First-principles data

formula  symmetry  system  functional  energy at which optical absorption first reaches 10 per micrometre [eV]  reflectance (589 nm) [%]  optical constant n at 589 nm  k (589 nm)  optical constant n at 193 nm  k (193 nm)
bismuth oxysulfide  #58  -  DFT-HSE06  2.680  31.73  3.580  0.002  1.754  2.619
Bi2Se3  P21/m  -  r2SCAN+D4  1.728  46.06  5.034  0.961  0.909  1.329
Sc2BaTe4O12  #2  -3.6% strain applied along the [100] axis  DFT-HSE06  5.154  10.28  1.944  0.000  2.422  0.861
ordered Mg0.5Hg0.25Cd0.25Te  #156  -  M08-SO  3.067  17.69  2.452  0.000  2.637  1.258